Calculated properties

## ZnO, defect pair of a S dopant on an O site and an O-site vacancy, charge +1, spin 1/2, about Cs symmetry, nucleus: Zn with 2 O at 1.93 Å and 1 S at 2.24 Å, with the most spin
DD-PBE0 on HSE06 geometries results
remark: this charge is never the stable one; the isotropic part lacks core polarization
a_iso(⁶⁷Zn): 97.9 MHz
b(⁶⁷Zn) (hyperfine convention A∥ = a + 2b): 8.21 MHz